DFT results

Compound	Symmetry	Functional	Remark	E_f [eV atom⁻¹]	lab value
HfSTe	P3m1	TM	doubtful: it includes the strain energy of another functional's geometry	-1.25	-
perovskite CaTiO3	Pnma	MACE-MPA-0 (machine-learned potential)	-	-3.30	formation enthalpy -1660.6 kJ/mol (298 K)